Simulation summary

H at an O vacancy near the interface of Al-doped HfO<sub>2</sub>/SiO<sub>2</sub> on Si(001), 0.5 Å into the amorphous SiO2 from interface 2, the first interface of SiO2 with HfO2 / DFT-r2SCAN (remark: one site in one model; this method missed its lab check) / equilibrium Si-H bond length, charge state +1: 1.468 Å / harmonic ν(Si-H) at charge state +1: 2299 cm-1 / Si-H stretching-mode wavenumber including anharmonicity, charge state +1: 2236 cm-1 / Si-D stretch frequency in the harmonic approximation, charge state +1: 1654 cm-1 / Si-D local vibrational mode (LVM) frequency with anharmonic correction, charge state +1: 1621 cm-1